- Au8Sn2Bi [C2/m]: r2SCAN interband part of Im ε(ω) at a photon energy of 3 eV 9.4, interband part of Im ε(ω) at a photon energy of 5 eV 5.2